| crystal | symmetry | functional | result |
|---|---|---|---|
| sodium copper gold fluoride (Na$_2$CuAuF$_8$) | P$\bar{1}$ | r²SCAN | electron effective mass along [1$\bar{1}$0] 3.4 m0 |
| strontium bismuth oxide (Sr$_4$Bi$_2$O) | I4/mmm | r2SCAN+rVV10 | effective mass of conduction electrons within the a–b plane 0.19 m0; m$_e$*[001] 0.90 m0 |
| C$_{14}$H$_{16}$NiO$_2$P$_2$Se$_4$ | P$\bar{1}$ | r2SCAN+rVV10 | electron effective mass m$_e$* along the a direction 1.2 m0; effective mass of electrons at an angle of 15° to [01$\bar{1}$] 25 m0 |
| rubidium calcium aluminum telluride (RbCaAlTe$_3$) | Cmcm | r2SCAN+rVV10 | electron effective mass m$_e$* along the a direction 0.16 m0; m$_e$*[001] 0.66 m0; electron effective mass along [010] 1.4 m0 |
| zinc gold fluoride (ZnAuF$_6$) | R$\bar{3}$ | r²SCAN | effective mass of conduction electrons within the a–b plane 5.7 m0; m$_e$*[001] 2.6 m0 |
| RbCd2ScBr8 | C2/m | r2SCAN+rVV10 | electron effective mass along [010] 0.77 m0; electron effective mass m$_e$* along the a direction 1.2 m0; conduction-band effective mass normal to the (001) plane 14 m0 |
| potassium titanium bromide (K$_3$TiBr$_6$) | P2$_1$/c | r2SCAN+U+rVV10 | m$_e$* at 7° from the ab-plane normal 15 m0; electron effective mass along [010] 24 m0; electron effective mass at 7° from the a axis 35 m0 |
| C13H11N3O3 | Pc | r2SCAN+rVV10 | conduction-band effective mass 24° off the bc-plane normal 1.2 m0; electron effective mass along [10$\bar{1}$] 3.3 m0; electron effective mass along [010] 6.8 m0 |
| La$_2$Sb$_2$O$_7$ | P1 | r²SCAN | electron effective mass m$_e$* (5° off the b-axis) 0.58 m0; electron effective mass at 5° from the a axis 0.67 m0; m$_e$* at 6° from the ab-plane normal 1.0 m0 |
| Ba$_3$Si$_4$P$_6$ | P2$_1$/m | r²SCAN | electron effective mass m$_e$* along the a direction 0.18 m0; conduction-band effective mass normal to the (001) plane 1.2 m0; electron effective mass along [010] 1.6 m0 |
| barium lanthanum bismuth oxide (Ba$_{10}$LaBi$_9$O$_{30}$) | P$\bar{1}$ | r²SCAN | electron effective mass at 13° from the a axis 0.32 m0; electron effective mass m$_e$* (23° off the b-axis) 1.3 m0; m$_e$* at 22° from the ab-plane normal 1.9 m0 |
| K$_2$Np$_3$O$_8$(SeO$_3$)$_2$ | P$\bar{1}$ | r²SCAN | effective mass of electrons at an angle of 2° to [1$\bar{1}$$\bar{1}$] 12 m0 |
| InGaO$_3$ II | - | r²SCAN | effective mass of conduction electrons within the a–b plane 0.23 m0; m$_e$*[001] 0.22 m0 |
| gadolinium molybdenum oxide (Gd$_2$Mo$_4$O$_{15}$) | P$\bar{1}$ | r²SCAN | electron effective mass at 17° from the c axis 12 m0; conduction-band effective mass 21° off the bc-plane normal 20 m0 |
| Zn2WMoO6 | P21/c | r2SCAN+U | effective mass of electrons at an angle of 15° to [10$\bar{1}$] 0.89 m0; electron effective mass along [010] 0.94 m0; effective mass of electrons at an angle of 21° to [101] 3.0 m0 |
| Mn(BF$_4$)$_2$ (manganese tetrafluoroborate) | Pnma | r2SCAN+U | electron effective mass along [010] 18 m0 |